1. 4H-SiC (P63mc), Co on Si's site, 4H polytype, charge 0, spin 1/2, on the hexagonal site of Si, about Cs symmetry: HSE (remark: may be spin-contaminated) net spin on all the C atoms -0.53 electrons, net spin on all the Co atoms 1.47 electrons, net spin on all the Si atoms 0.06 electrons